At the DFT (r2SCAN) level, an H atom (neighbours Zn at 1.67 Å (which has 3 O), In at 1.92 Å (4 O); nearest O at 2.67 and 2.68 Å) at an O vacancy holding one H (charge -1; as H on metal; the missing O was bonded to 3 In and 1 Zn; nearest metals Zn at 1.8 Å, In at 2.2 Å, In at 2.7 Å, In at 2.8 Å and In at 3.4 Å) in amorphous In-Ga-Zn oxide (In:Ga:Zn = 2:1:1) (remark: such values missed their lab check, which had only other elements; a learned potential made the glass; it may ionize in a larger cell; metals trap two of the electrons, and in HSE06 such forms are almost never as stable as charge +1) shows a quadrupolar coupling C_Q(²H) of 0.060 MHz and an EFG tensor asymmetry of 0.33.

At the CCSD(T)//ωB97X-D3(BJ) level, the electron-impact fragmentation of Si(O)H₂ gas into a rearranged Si(O)H⁺ cation and the atomic anion H⁻ (remark: not checked against measurements) shows a reaction threshold energy from thermochemistry at 0 K of 9.07 eV.

According to ωB97X-D3(BJ), the gas-phase ligand exchange MoCl4 + BH3 → MoHCl3 + BH2Cl has a distance between the newly bonded Mo and H atoms in the first product of 1.65 Å, a MBO of the newly formed Mo–H bond in product 1 of 0.98 and a Mo Hirshfeld charge (first product) of 0.57 e.

At the transition-state theory on r²SCAN+rVV10 level, the reaction N-H* + Mo(cht)(CO)3 → N-Mo(CO)3(cht·H)* (Mo(cht)(CO)3 = tricarbonyl(cycloheptatriene)molybdenum) on AlN(0001), with NH2 on three in four of the top Al atoms and NH3 on the rest (1.00 nm² cell, gas at 10 Pa) (remark: this method missed its lab check on sticking probabilities; the polar slab has an unscreened field; with estimated vibrations) shows a log10 of the forward prefactor in s⁻¹ at 250 °C, with the adsorbed state as the initial state of 12.8 and a log10(k/s⁻¹) from the adsorbed state at 250 °C of -12.5.